Calculated properties

- BaMgO2 (P4/nmm): PBEsol (remark: doubtful) mh* (harmonic average over directions) 1.460 m_e
- RbK2TlCl4 (P2/m): HSE06 (remark: doubtful) mh* (harmonic average over directions) 1.864 m_e
- FrCsAt2 (P4/mmm): r2SCAN+rVV10+SOC mh* (harmonic average over directions) 0.493 m_e
- Rb6Au2IBr3 (C2): PBEsol (remark: doubtful) mh* (harmonic average over directions) 2.262 m_e